crystal & case & theory & minimum W-W interatomic distance in the cluster [Å] & shortest bond length to surface O [Å] & Bader charge transfer from the cluster to the support (positive when the cluster loses electrons) [e] & sum of the Hirshfeld spin moments of the cluster atoms [μ_B] & cluster–support adhesion energy, E_adh (gas-phase cluster fixed in the adsorbed geometry as reference, positive for binding) [eV] \\
\hline
W_2 on clean monoclinic ZrO2(-111) & lowest-energy flat-lying configuration & r2SCAN+rVV10 & 2.19 & 2.01 & 0.61 & 0.0 & 4.14 \\
W_3 on clean hexagonal La2O3(0001) & lowest-energy flat-lying configuration & r2SCAN+rVV10 & 2.33 & 2.06 & 0.33 & 1.5 & 5.67 \\